We ran r2SCAN-D4/SMD//B3LYP-D4 on the aqueous cleavage of the Ge-O bond of GeF3-OSiH3 (a cluster model of SiGe's oxide) by HCl (3 further explicit waters, etchant at 1 mol/L, its parts already together, associative path) (remark: this method missed its lab check; in ωB97M-V/SMD it lies below a neighboring minimum, so is no barrier from that side) and found that its free energy of the H-transfer transition state TS3 relative to the isolated reactants at 25 °C is -46.0 kJ/mol and its TS4 Gibbs energy ΔG referenced to the separate reactants at 25 °C (transfer of hydrogen) is -30.0 kJ/mol.
We ran LAK + defect scattering theory on off-center O on Al's site in Ni2Al3 in P-3m1 (the 1a Al site) (remark: not checked against measurements) and found that its average residual resistivity per at.% over crystal directions, dilute limit is 30.2 μΩ cm per at.%.
When a Ga atom (bonded to 4 O; 2.94 Å from the defect) at interstitial H (charge +1; as a hydroxyl; nearest metals Ga at 2.3 Å, In at 2.6 Å, Ga at 2.6 Å, Zn at 2.7 Å and Ga at 2.9 Å) in amorphous InGaZnO4 is calculated with r2SCAN meta-GGA (remark: such values missed their lab check; a learned potential made the glass), the ⁷¹Ga C_Q is -16.3 MHz and the quadrupole asymmetry parameter η is 0.28.
We ran rev-vdW-DF2//r2SCAN+rVV10 on Si(OEt)4 adsorbed on bare MgO(100) (coverage 0.71 × 10¹⁴ cm⁻², molecular state) (remark: not checked against measurements) and found that its adsorption energy (negative if bound) is -1.72 eV.
We ran DFT (PBEsol) on the band of the C-C stretch of CH bonded to two C and Hf (mixed with the bend of CH bonded to two C and Hf; C-C stretch of CH3 bonded to C; the 3rd highest in wavenumber of 3 such; 2 modes per cell) at the reacting site after the step O-H* + Hf(MeCp)2Me(OMe) → O-Hf(MeCp)2(OMe)* + CH4 on α-cristobalite SiO2(101) with 4.9 single silanols per nm² (1.6 nm² cell) (remark: not checked against measurements; the product may have lower forms; rough, from few k-points) and found that its total in-plane IR intensity per cell (both components added) is 2.1 km/mol.
We ran RPBE//r2SCAN+rVV10 on the reaction GeH2(g) + H* → GeH3* (insertion in a surface bond) at a surface Si atom on hydrogen-passivated silicon (111) surface (cell area 1.15 nm²) (remark: not checked against measurements) and found that its adsorption energy E_ads of the reactant (negative = exothermic) is -0.35 eV and its product energy relative to the isolated reactants is -1.65 eV.
We ran RPBE on r2SCAN geometries on Pd on W's site at the top of the slip by 1/2[11-1] on (112) in W in Im-3m (remark: not checked against measurements) and found that its segregation energy at the site closest to the fault plane (negative = bound) is -1.215 eV.
We ran PBEsol ΔSCF on r2SCAN+rVV10 geometries on a Mo atom (in F5Mo; bonded to 5 F, and to 2 O of the surface) of the adsorbed product of the step O-H* + MoF6 → O-MoF5* + HF on hydroxylated monoclinic HfO2(-111), with 2.3 terminal OH and 2.3 bridging OH per nm² (coverage 0.76 per nm²) (remark: its lab check passed, but had no case like this; its calibration, in a metal, may not carry over; the product may have lower forms; less sure, as electrons probably drifted into a level that the hole pulls down; functionals disagree widely; less sure for a transition metal in a compound) and found that its E_B(Mo 3d5/2) (adsorbate-free surface E_vac = 0, calibrated to one experimental line) is 238.48 eV.
We ran r2SCAN meta-GGA on Sn_Ga accompanied by added F near the interface of an a-SiO2 layer on a-InGaZnO4 (model #2) (3.9 Å into the a-InGaZnO4 from interface 1) (remark: one site in one model; not checked against measurements) and found that its energy to release F to an interstitial site 7.0 Å into amorphous InGaZnO4, Fermi level at the VBM of amorphous InGaZnO4 is -0.59 eV, its energy to release F to an interstitial site 7.0 Å into amorphous InGaZnO4, Fermi level at mid-gap of amorphous InGaZnO4 is -0.04 eV and its binding energy of F relative to interstitial F at 7.0 Å into the amorphous InGaZnO4, positive for bound, E_F at the a-InGaZnO4 CBM is -0.04 eV.
When an O atom (bonded to 2 Ga and 1 Zn; 1.88 Å from the defect) at an O vacancy holding two H (charge +2; as one H on metal and a hydroxyl; the missing O was bonded to 2 Ga and 1 Zn; nearest metals Ga at 1.7 Å, Ga at 2.1 Å, Zn at 2.2 Å, Zn at 3.3 Å and Zn at 3.5 Å) in a-GaZnO (Ga:Zn = 1:1) is calculated with r2SCAN meta-GGA (remark: such values missed their lab check; a learned potential made the glass), the C_Q(¹⁷O) is 3.91 MHz and the quadrupole asymmetry parameter η is 0.39.
When the reaction Mo(CO)6 → Mo(CO)5* + CO at a full inhibitor layer of butyl(dimethylamino)dimethylsilane (bound by SiMe2(nBu)(NMe2) + H* → SiC6H15* + C2H7N; 2.7 per nm²) on amorphous Al2O3 with 7.2 OH per nm² (1.11 nm² cell, gas at 10 Pa) is calculated with transition-state theory on HSE06-D3(BJ)//r2SCAN+rVV10 (remark: not checked against measurements; from a constrained structure, not a true saddle; one patch of a glass that a learned potential made; the slab has a lower form; with estimated vibrations), the Arrhenius activation energy of the reaction from the adsorbed state at 250 °C is 6.13 eV, the decadic logarithm of the rate coefficient in s⁻¹ for reaction out of the adsorbed state at 250 °C is -46.8 and the log10 of the reactive sticking probability at 250 °C is -59.5.
We ran harmonic transition-state theory on optB88-vdW//rev-vdW-DF2 on the reaction MoOCl3* + Si* → MoOCl2* + SiCl* on the Mo(110) surface (remark: the same calculation in rev-vdW-DF2 missed its lab check on barriers) and found that its log10 of the forward rate constant in s⁻¹ at 200 °C, per site at unit coverages is -0.3, its log10 of the forward rate constant in s⁻¹ at 300 °C, per site at unit coverages is 2.0, its log10 of the forward rate constant in s⁻¹ at 400 °C, per site at unit coverages is 3.6 and its log10 of the reverse rate coefficient in s⁻¹ per surface site at 300 °C, for unit coverages of the reacting species is 5.2.
When Mg3Pt2Al in Fd-3m (r2SCAN structure) is calculated with DFT (PBEsol), the ρλ at constant λ is 18.0 ×10⁻¹⁶ Ω m².
When an O atom (neighbours In at 2.05 Å (which has 5 O), Ga at 2.07 Å (5 O), In at 2.24 Å (6 O), In at 2.31 Å (5 O)) in In-Ga-Zn oxide (amorphous, 2:1:1 metal atomic ratio) (defect-free quenched configuration #1, spectral broadening 1 eV, measured ZnO peak used as the energy calibration standard) is calculated with LAK with a full core hole on r2SCAN geometries (remark: not checked against measurements; a learned potential made the glass), the cross section at the 1st of 3 maxima in the O K-edge NEXAFS spectrum is 1.16 Mb, the O K-edge XAS peak cross-section (peak 2 of 3) is 0.88 Mb and the O K-edge XAS peak height (absolute cross section, 3rd of 3 peaks) is 0.40 Mb.
We ran r2SCAN+rVV10 on a free-standing HfO2 slab (parent phase: polar orthorhombic Pca21, orientation: (001), cation layers: 6) (polar axis c, 1×2 cell, with 2 × (OH⁻ added on the positive face and H⁺ added on the negative face), doped with 1 Nb for Hf and 1 N for O per 52 Å² cell, dopants in the outermost cation layer at the polarization's negative face) (remark: this method missed its lab check) and found that its segregation energy from the film's middle (negative if favorable) is -1.147 eV per Nb.
We ran ωB97M-V/SMD//B3LYP-D4 on the first transition state in the aqueous cleavage of the Ge-Si bond of Ge(SiH3)(OH)2-SiH3 (a cluster model of SiGe) by F⁻ (1 further explicit water, etchant at 1 mol/L, associative path; at this point: Ge-F forms) and found that its Wiberg bond index of the Ge–Si bond to the leaving group is 0.94, its IAO-derived charge of the germanium center is 0.88 e, its net atomic charge of the leaving Si from IAO population analysis is 0.40 e and its Ge-F Wiberg bond order (forming bond) is 0.06.
We ran dielectric-dependent range-separated hybrid r2SCAN on Al atom adsorbed on the surface of a freestanding 1T-HfSe2 monolayer (remark: a shallow level, mostly set by the cell's size; depends on the cell's size; such values missed their lab check) and found that its transition level ε(0/+) measured from the VBM is 1.47 eV, its transition level ε(0/+) measured down from the CBM is 0.58 eV and its vacuum-referenced (+1/0) charge transition level is -5.02 eV.
We ran r2SCAN-D4//ωB97X-D3(BJ) on the gas-phase conversion of In(CH3)3 to In(CH3O)(CH3)2 via protonolysis by CH3OH with release of CH4 (remark: the same calculation in ωB97M-V missed its lab check on activation energies) and found that its ΔH‡ (298 K, singlet path, vs. separated reactants) is 11.0 kJ/mol.
We ran r2SCAN on r2SCAN+rVV10 geometries on a C atom (bonded to 3 H and Si; one of 3 alike) of intact adsorbed SiMe3Cl on bare Cu(111) (coverage 1.14 per nm²) and found that its ground-state partial charge on C from Bader analysis is -0.78 e and its initial-state ΔBE(C 1s) range across like atoms (max − min) is 0.16 eV.
We ran transition-state theory on ωB97M-V//r2SCAN+rVV10 on the reaction [C2H5O]* + MoO2Cl2 → Cl* + [C2H5O]MoO2Cl at a full inhibitor layer of ethanol (bound by EtOH + OH* → C2H5O* + H2O; 3.4 per nm²), less one molecule per cell, on amorphous WO3 with 4.1 OH/nm² (model of the native oxide on W) (supercell area 1.46 nm², p_gas = 10 Pa) (remark: not checked against measurements; from a constrained structure, not a true saddle; one patch of a glass that a learned potential made; the true top may be higher; with estimated vibrations) and found that its decadic logarithm of the rate coefficient in s⁻¹ for reaction out of the adsorbed state at 400 °C is 5.3.
We ran r2SCAN meta-GGA on Sr-doped polar orthorhombic HfO2 (Pca2₁) with Sr on 6.25% of cation sites and charge-compensating vacancies on 3.12% of O sites ((001) film, -2% biaxial strain, Hf30Sr2O62 SQS cell, single domain, axis 1 = long axis, axis 3 ∥ P (fluorite reference)) (remark: not checked against measurements) and found that its piezoelectric stress coefficient e33 is -0.76 C m⁻², its piezoelectric stress coefficient e31 is -0.85 C m⁻², its piezoelectric stress coefficient e32 is -1.67 C m⁻², its piezoelectric stress coefficient e15 is -0.10 C m⁻² and its piezoelectric stress coefficient e24 is 0.56 C m⁻².
When diffusive transport of C in a bulk bcc Nb matrix is calculated with RPBE (remark: the same calculation in r2SCAN missed its lab check), the overall diffusion activation energy (migration plus any defect formation) is 1.35 eV.
We ran r2SCAN+rVV10 on Li and Hf co-doped wurtzite GaN (4.17% and 8.33% of cation sites, respectively) (relaxed lattice parameters and positions (zero stress), one Ga42Hf4Li2N48 SQS, no configurational averaging) (remark: this method missed its lab check) and found that its electronic dielectric constant in the basal plane is 5.54 and its ε_∞,∥ is 5.72.
When the 60° asymmetrical (1 2 0)//(-1 5 0) grain boundary in TiSi2 (C54) (in the a<b<c setting) is calculated with r2SCAN meta-GGA, the distance from the center of the largest interstitial hole to the nearest nucleus is 1.96 Å.
We ran PBE0-D3(BJ)/SMD//B3LYP-D4 on the aqueous cleavage of the Si-C bond of Si(CH2SiH3)2F-CH2SiH3 (a cluster model of SiC or SiCO) by HF2⁻ (3 further explicit waters, etchant at 1 mol/L, direct path with no adduct) (remark: this method missed its lab check; B3LYP-D4 and ωB97M-V disagree, so the saddle may be misplaced) and found that its Gibbs free energy of activation ΔG‡ at 25 °C for the greatest climb from the reactants or any previously reached minimum is 164.5 kJ/mol and its log10 of the pseudo-first-order Eyring rate constant per bond in s⁻¹ at 25 °C and 1 mol/L etchant is -16.0.
When the gas-phase reaction SbH2(OtBu) → SbH2(OH) + Me2C=CH2 is calculated with CCSD(T)//PBE0-D3(BJ) (remark: not checked against measurements), the enthalpy of activation at 298 K (one step) is 238.5 kJ/mol.
We ran r2SCAN meta-GGA on a free-standing (100) nanofilm (thickness 0.88 nm) of CoSi in P2_13 (N = 16 atomic layers, both surfaces ending in Co/Si, truncated 0.87 Å above the next Co/Si layer, T = 300 K, J ∥ lower-conductance in-plane <100> axis, atomic-sphere-projected weights) (remark: magnetic here, unlike the bulk, perhaps spuriously; functionals differ widely on its moments) and found that its ballistic conductance projected onto layer 7 from the top (Si), normalised to the total is 0.8 %, its ballistic conductance projected onto layer 8 from the top (Co), normalised to the total is 9.9 %, its ballistic conductance projected onto layer 9 from the top (Co), normalised to the total is 9.1 %, its ballistic conductance projected onto layer 10 from the top (Si), normalised to the total is 0.9 %, its ballistic conductance projected onto layer 11 from the top (Si), normalised to the total is 0.6 % and its ballistic conductance projected onto layer 12 from the top (Co), normalised to the total is 9.8 %.
When aqueous-phase Si–H bond breaking induced by HF2⁻ in the SiH(GeH3)F–H cluster representing SiGe (microsolvated by 3 extra waters, 1 mol/L etchant, associative route) is calculated with ωB97M-V/SMD//B3LYP-D4 (remark: this method missed its lab check; in ωB97M-V/SMD it lies below a neighboring minimum, so is no barrier from that side), the Gibbs free energy of the first transition state (Si-F bond formation and H transfer) relative to the separated reactants at 25 °C is 21.2 kJ/mol.
We ran r2SCAN meta-GGA on a free-standing 0.61 nm diameter [001] nanowire of Al3Ti in I4/mmm (D022 structure, 16 atoms per repeat, as Al12Ti4) (remark: partly reconstructed from the ideal cut; magnetic here, unlike the bulk, perhaps spuriously) and found that its largest local magnetic moment on any atom is 1.34 Bohr magnetons, its algebraically smallest magnetic moment on any atom (largest moment defined as positive) is -1.09 Bohr magnetons and its net magnetic moment per 16-atom cell (sum of atomic moments) is 1.71 Bohr magnetons.
When the bond-cleaving attack of HF, accompanied by HCl, on the Si–N bond of the Si3N4 cluster model Si(OH)3-N(SiH3)2 in water (3 additional explicit water molecules, 1 M preassociated etchant, associative pathway) is calculated with ωB97M-V/C-PCM//B3LYP-D4 (remark: this method missed its lab check; ωB97M-V's Si-N barriers are far below those from measured etch rates), the Gibbs free energy of activation ΔG‡ at 25 °C for the greatest climb from the reactants or any previously reached minimum is 46.3 kJ/mol and the log₁₀(k_TST/s⁻¹) per bond (25 °C, [preassociated etchant] = 1 M) is 4.7.
When the reaction N-H* + Hf(NMe2)4 → N-Hf(NMe2)3* + HNMe2 (Hf(NMe2)4 = tetrakis(dimethylamido)hafnium) at a full inhibitor layer of pivalic acid (bound by tBuCOOH + NH2* → C5H9O2* + NH3; 3.4 per nm²), less one molecule per cell, on a-Si3N4 surface bearing 4.3 NH2 groups and 4.3 NH groups per nm² (supercell area 1.16 nm², p_gas = 10 Pa) is calculated with transition-state theory on HSE06-D3(BJ)//r2SCAN+rVV10 (remark: not checked against measurements; its edge-sharing tetrahedra may be unusually reactive; one patch of a glass that a learned potential made; the slab has a lower form; with estimated vibrations), the log10 of the net rate per site in s⁻¹ at 150 °C, ignoring competing reactions is -28.9, the log10 of the net rate per site in s⁻¹ at 250 °C, ignoring competing reactions is -24.6 and the log10 of the net rate per site in s⁻¹ at 350 °C, ignoring competing reactions is -21.7.
We ran r2SCAN meta-GGA on an O atom (bonded to 2 In and 1 Zn; 2.87 Å from the defect) at interstitial H (charge -1; as H on metal; nearest metals Ga at 1.6 Å, In at 2.7 Å, Zn at 2.8 Å, In at 3.1 Å and Ga at 3.5 Å) in In-Ga-Zn oxide (amorphous, 2:2:1 metal atomic ratio) (remark: not checked against measurements; a learned potential made the glass; usually not the lowest form at this charge; includes a lasting rearrangement of the glass; without the cell's charged background, about 0.2 eV higher per unit of positive charge; with the core hole its sign may differ) and found that its O 1s binding energy shift without final-state effects, relative to the O average in the defect-free film is -0.48 eV and its defect-induced initial-state shift in the O 1s binding energy of the same atom is 0.04 eV.